Calculated properties

cubic nickel gallium germanide NiGaGe(111) (F-43m, #216), slab: large by RPBE => adsorption energy of C by RPBE 3.57 eV, adsorption energy of CH3 by RPBE 0.58 eV, adsorption energy of C less that of CH3 by RPBE 2.99 eV
orthorhombic lanthanum rhodium arsenide LaRh2As(131) (Cmcm, #63) by RPBE => adsorption energy of C by RPBE 2.26 eV
hexagonal nickel tin antimonide Ni2SnSb(11-22) (P-6m2, #187), slab: large by RPBE => adsorption energy of C by RPBE 3.36 eV, adsorption energy of CH3 by RPBE 0.77 eV, adsorption energy of C less that of CH3 by RPBE 2.59 eV
trigonal LiMg2IrAg2 intermetallic (P-3m1, #164) by RPBE (remark: +2.50 eV on another face) => adsorption energy of C by RPBE 3.19 eV
orthorhombic RuGa2 intermetallic (Fddd, #70), (111) facet by RPBE => adsorption energy of C by RPBE 2.68 eV, adsorption energy of O by RPBE 0.47 eV, adsorption energy of C less that of O by RPBE 2.21 eV
Sr3Ge2 (P4/mbm), (110) surface by RPBE => adsorption energy of C by RPBE 2.83 eV
tetragonal IrPt4Cu9Ga2 intermetallic (P4/mmm, #123), (221) facet by RPBE => adsorption energy of C by RPBE 2.28 eV
Pd2GeSb (P21/m), (001) surface by RPBE => adsorption energy of C by RPBE 4.10 eV, adsorption energy of CH3 by RPBE 0.89 eV, adsorption energy of C less that of CH3 by RPBE 3.21 eV